DFT results

r²SCAN run on Cs3OCl (Pm-3m, No. 221) finished: shear modulus = 9 GPa, Young's modulus = 22 GPa
r²SCAN run on rock-salt MnN finished: shear modulus = 130 GPa, Young's modulus = 322 GPa
r2SCAN+rVV10 run on Sb2Se2S (R-3m, No. 166) finished: shear modulus = 23 GPa, Young's modulus = 56 GPa
r²SCAN run on Co2CaH6 (P6/mmm, No. 191) finished: shear modulus = 45 GPa, Young's modulus = 113 GPa